Calculated properties

compound	space group	system	functional	result
Cu2AgAsSeS3	Cm	-	MACE-MPA-0 (machine-learned potential)	Voigt–Reuss–Hill shear modulus 17.57 GPa; Young's modulus (Voigt–Reuss–Hill average) 47.67 GPa; Poisson's ratio νH in the Hill approximation 0.356; vL (polycrystal) 4.033 km s⁻¹; polycrystalline shear wave velocity 1.905 km s⁻¹; Debye temperature from elastic constants 232.1 K
hexagonal SiHF3	P63	external pressure of 2 GPa	HSE06+D3	average volume per atom 13.1 Å³ per atom